DFT results

Compound & System & Theory & Remark & Initial-state gallium 1s core-electron binding energy minus its mean value in the film without defects [eV] & Initial-state contribution to the Ga 1s binding energy shift, referenced to the same atom with no defect present [eV] \\
\hline
amorphous phase of InGaZnO4 (270 K/ps quench) & Ga atom (bonded to 4 O; 3.63 Å from the defect) at an O vacancy holding two H (charge 0; as two H on metals; the missing O was bonded to 3 Zn; nearest metals Zn at 1.6 Å, Zn at 2.1 Å, Zn at 2.3 Å, Zn at 3.1 Å and In at 3.7 Å) & r²SCAN & not checked against measurements; a learned potential made the glass; with the core hole its sign may differ & -0.09 & -0.02 \\